First-principles data

Calculations on wurtzite AlAs (space group P63mc) (+3% shear strain between [0001] and [11-20]) with GLLB-SC (remark: doubtful: the k-points may have missed a band edge, or a crossing of bands) yield a calculated bandgap energy of 2.91 eV. Experimentally, unstrained AlAs (F-43m) has a band gap of 2.17 eV (298 K).